DFT results

At the DFT (r2SCAN) level, In2Ga2As3Sb (space group P3m1) (uniaxial strain ∥ [1-100]: -0.8%) shows a mean atomic volume of 27.1 Å^3/atom.
According to DFT (r2SCAN), Fe6GaGe (space group P4/mmm) has a magnetization M of 1.87 μB per atom.
According to HISS+SOC, SrAg5 (space group F-43m) (using the LaAg5 cell parameters) has a density of states within about 0.2 eV of the Fermi energy of 0.399 states/eV per atom.
At the hybrid DFT (HSE06) level, Mg2CdP2 (space group P3m1) shows a theoretical bandgap energy of 1.38 eV.
According to PET-MAD-S 1.6 (machine-learned potential), Ca3Ag2Al (space group Cmmm) has a bulk modulus B of 42 GPa.
At the DFT (r2SCAN) level, TiIrCoGe (space group I-4m2) (uniaxial strain ∥ [001]: -1%) shows a length of lattice vector a of 3.886 Å, a lattice parameter c of 7.018 Å, a density of 11.65 g/cc, an avg. NN distance rNN of 2.618 Å, a shortest Ti–neighbor distance in the first coordination shell of 2.618 Å and a maximum distance from Ti to its first-shell neighbors of 2.748 Å.
At the DFT (PBEsol) level, Zr2NbIr2 (space group Immm) (using the Zr2NbCo2 cell parameters) (remark: without LO-TO splitting) shows a maximum zone-center phonon frequency (no LO-TO splitting) of 335 cm^-1.
At the hybrid DFT (HSE06) level, W4MoC4 (space group I4/m) (using the Ta4MoC4 cell parameters) (remark: without LO-TO splitting) shows a maximum zone-center phonon frequency (no LO-TO splitting) of 719 cm^-1.